Calculated properties

La3GaO (space group Pm-3m, No. 221) | DFT (LDA) (remark: without LO-TO splitting) | top zone-centre optical mode 404 cm^-1
Ga7As4Sb3 (space group R3m, No. 160) | PET-OMat-S+D3(BJ) (machine-learned potential) (remark: without LO-TO splitting) | top zone-centre optical mode 262 cm^-1